Calculated properties

| formula | symmetry | case | theory | metastable acceptor ionization energy (-/0) [eV] | metastable trap depth E_c − E_t (-/0) [eV] | metastable trap level E_t − E_v (3-/2-) [eV] | metastable trap depth E_c − E_t (3-/2-) [eV] | metastable trap level E_t − E_v (4-/3-) [eV] | metastable trap depth E_c − E_t (4-/3-) [eV] |
|---|---|---|---|---|---|---|---|---|---|
| HfO2 | Pca21 | Mg on Hf's site next to Ta on Hf's site | HSE06 | 0.96 | 5.13 | 5.60 | 0.48 | 5.56 | 0.52 |